DFT results

With G0W0 from r2SCAN, we obtain for MgInS2 (Fd-3m) a narrowing of the bands at the Fermi level by G0W0 from r2SCAN of -1 %, an occupied bandwidth by G0W0 from r2SCAN of 1.72 eV and a quasiparticle weight Z at the Fermi level by G0W0 from r2SCAN of 0.67.
With G0W0 from r2SCAN, we obtain for NaCaN4 (I41/amd) a narrowing of the bands at the Fermi level by G0W0 from r2SCAN of 14 %, an occupied bandwidth by G0W0 from r2SCAN of 2.04 eV and a quasiparticle weight Z at the Fermi level by G0W0 from r2SCAN of 0.53.
Calculations on SbS2 (Fd-3m) with G0W0 from r2SCAN yield a narrowing of the bands at the Fermi level by G0W0 from r2SCAN of 0.00 %, an occupied bandwidth by G0W0 from r2SCAN of 6.62 eV and a quasiparticle weight Z at the Fermi level by G0W0 from r2SCAN of 0.66.
Calculations on K3BaHf2W2O12 (P-4m2) with G0W0 from r2SCAN yield a narrowing of the bands at the Fermi level by G0W0 from r2SCAN of 6 %, an occupied bandwidth by G0W0 from r2SCAN of 0.30 eV and a quasiparticle weight Z at the Fermi level by G0W0 from r2SCAN of 0.58.
With G0W0 from r2SCAN, we obtain for Ba2BiCdO6 (Fm-3m) a narrowing of the bands at the Fermi level by G0W0 from r2SCAN of -3 %, an occupied bandwidth by G0W0 from r2SCAN of 7.33 eV and a quasiparticle weight Z at the Fermi level by G0W0 from r2SCAN of 0.53.
With G0W0 from r2SCAN, we obtain for In3Br4 (Pm-3m) a narrowing of the bands at the Fermi level by G0W0 from r2SCAN of -8 %, an occupied bandwidth by G0W0 from r2SCAN of 6.46 eV and a quasiparticle weight Z at the Fermi level by G0W0 from r2SCAN of 0.66.
Calculations on Cs2RbBaBi4O12 (P4/mmm) with G0W0 from r2SCAN yield a narrowing of the bands at the Fermi level by G0W0 from r2SCAN of -23 %, an occupied bandwidth by G0W0 from r2SCAN of 12.23 eV and a quasiparticle weight Z at the Fermi level by G0W0 from r2SCAN of 0.60.
With G0W0 from r2SCAN, we obtain for Ba2BiHfO6 (Fm-3m) a narrowing of the bands at the Fermi level by G0W0 from r2SCAN of -5 %, an occupied bandwidth by G0W0 from r2SCAN of 0.98 eV and a quasiparticle weight Z at the Fermi level by G0W0 from r2SCAN of 0.58.
With G0W0 from r2SCAN, we obtain for LiSb4Se4S4 (F-43m) a narrowing of the bands at the Fermi level by G0W0 from r2SCAN of -1 %, an occupied bandwidth by G0W0 from r2SCAN of 6.12 eV and a quasiparticle weight Z at the Fermi level by G0W0 from r2SCAN of 0.67.
With G0W0 from r2SCAN, we obtain for LiMo2O6 (R3) a narrowing of the bands at the Fermi level by G0W0 from r2SCAN of 5 %, an occupied bandwidth by G0W0 from r2SCAN of 0.74 eV and a quasiparticle weight Z at the Fermi level by G0W0 from r2SCAN of 0.64.
Calculations on KBa3Hf2Nb2O12 (P-4m2) with G0W0 from r2SCAN yield a narrowing of the bands at the Fermi level by G0W0 from r2SCAN of 5 %, an occupied bandwidth by G0W0 from r2SCAN of 0.34 eV and a quasiparticle weight Z at the Fermi level by G0W0 from r2SCAN of 0.56.
With G0W0 from r2SCAN, we obtain for In3SiS4 (I-43m) a narrowing of the bands at the Fermi level by G0W0 from r2SCAN of -1 %, an occupied bandwidth by G0W0 from r2SCAN of 6.57 eV and a quasiparticle weight Z at the Fermi level by G0W0 from r2SCAN of 0.66.